First-principles data

Q: What does r2SCAN on r2SCAN+rVV10 geometries give for an unsupported 8-cation-layer HfO₂ (001) slab cleaved from the tetragonal P42/nmc phase (indexing cell: 3.6 × 3.6 × 5.2 Å, adsorbates: none) (remark: not checked against measurements)?
A: The surface energy (mean of both faces) is 1.49 J/m², the energy relative to the bulk monoclinic (P21/c) phase is 442.3 meV per cation, the energy of the crystal that it was cut from relative to the bulk monoclinic (P21/c) phase is 147.5 meV per cation and the magnitude of the difference between its faces' vacuum levels is 0.00 eV.

Q: What does r²SCAN give for titanium substituting for gallium (TiGa) in zinc-blende AsGa [F4̄3m, #216] (total magnetic moment 0 μB for q = +1 and 1 μB for q = 0) (remark: such barriers missed their lab check, and real ones can be far lower)?
A: The classical capture barrier from the configuration-coordinate curves (electron capture at charge +1) is 0.61 eV, the Marcus capture barrier (electron capture at charge +1) is 0.58 eV, the classical capture barrier from the configuration-coordinate curves (hole capture at charge 0) is 0.20 eV and the Marcus capture barrier (hole capture at charge 0) is 0.19 eV.

Q: What does PBEsol give for the band of the rock of BH2 bonded to Ge and Si (one mode per cell) at the reacting site after the step BH3(g) → BH2* + H* (at the two atoms of one dimer (bare Si and bare Ge)) on (2×1) Si(001) with H termination everywhere else (2.4 nm² per periodic cell) (remark: not checked against measurements; the product may have lower forms)?
A: The infrared intensity (per cell, field normal to the surface) is 0.0 km/mol.

Q: What does ωB97M-V//ωB97X-D3(BJ) give for the product complex of the gas-phase silylation RhCl3 + Si2H6 → Rh(SiH3)Cl2 + SiH3Cl (singlet) (remark: not checked against measurements; a ground state's spin is unsure)?
A: The enthalpy at 298 K relative to the separated reactants is -298.9 kJ/mol.

Q: What does transition-state theory on r2SCAN+rVV10 give for the reaction Mo(CO)6 → Mo(CO)5* + CO* at a full inhibitor layer of hexafluoroacetylacetone (enol) (bound by Hhfac → C5HO2F6* + ½ H2; 2.6 per nm²), less one molecule per cell, on Mo (110), bare (10 Pa gas pressure, 1.54 nm² cell) (remark: not checked against measurements; from a constrained structure, not a true saddle; the top may be a constrained point on the way into the layer; with estimated vibrations)?
A: The Arrhenius activation energy of the reaction from the adsorbed state (250 °C) is 0.39 eV, the log10 of the prefactor of the reaction from the adsorbed state in s⁻¹ (250 °C) is 13.5, the log10 of the rate constant of the reaction from the adsorbed state in s⁻¹ (250 °C) is 9.7, the log10 of the reverse rate constant in s⁻¹ (250 °C) is -17.0 and the log10 of the reaction probability per collision (250 °C) is 0.0.

Q: What does rev-vdW-DF2 on r2SCAN+rVV10 geometries give for one K atom on free-standing pristine monolayer GaS (remark: the same calculation in r2SCAN+rVV10 missed its lab check)?
A: The binding energy (at its deepest site, against the free atom, positive if bound) is 1.15 eV and the energy relative to the free atom (at the transition state for passing through) is 2.79 eV.

Task: estimate the HSE06 result for absorbed moisture (a single H2O, molecular or as two -OH groups) in amorphous indium-gallium-zinc oxide with a metal atom ratio of 3:1:1 (at a site beside a void where it rests at charge 0 as a whole molecule, with O bonded to In at 2.33 Å, In at 2.59 Å, Fermi level at the conduction band minimum, against water vapour) (remark: a learned potential made the glass; not checked against measurements, and a related check on crystals missed; without dispersion; one site in one model).
Answer: formation energy (charge 0) -0.52 eV

Q: What does r2SCAN-D4/SMD//B3LYP-D4 give for Si-Cl bond scission by H₃PO₄ in the halogen-etched Si model cluster Si(SiH₃)₃-Cl in water (plus 3 explicit H2O, etchant conc. 1 M, proceeding associatively) (remark: this method missed its lab check; rough, as its top isn't a saddle)?
A: The Gibbs energy barrier at 25 °C (largest rise from the reactants or any minimum reached first) is 70.6 kJ/mol and the log10 of the Eyring rate per bond in s⁻¹ (25 °C, 1 mol/L of etchant) is 0.4.